Computed values

formula & space group & method & effective mass of electrons at an angle of 3° to the crystallographic a axis [m0] & electron effective mass along the b axis [m0] & electron m* at 3° relative to the a–b plane normal [m0] \\
\hline
C12H14O4S & P2_1 & r²SCAN+rVV10 & 1.9 & 3.0 & 6.1 \\